Computed values

[HSE06] regular oxygen atom near the interface of HfO₂ on silicon(001), 1.2 Å into the amorphous HfO2 from interface 2, the lower (001) face of Si against HfO2, total charge +1, reaction: H in a bond of the channel → H on the interface's O (remark: one path at one site in one model; not checked against measurements): Ea,rev = 1.90 eV